SevenNet-0 (machine-learned potential) gives ordered Ga0.75Al0.25P0.5Sb0.5 in Pmm2 a Voigt–Reuss–Hill shear modulus of 20.43 GPa and an E_Hill of 54.66 GPa.